DFT results

Calculations on a single Ru adatom at a B step (with a triangular microfacet) of Ru(0001), with Zn in every third edge site with DFT (PBEsol) (remark: functionals disagree on its spin; the added element's arrangement is assumed) yield a d(Ru)_min at the bottom of the step of 2.47 Å, a Bader net atomic charge at the bottom of the step of -0.06 e and a size of the Hirshfeld local spin moment at the step foot of 0.00 Bohr magnetons.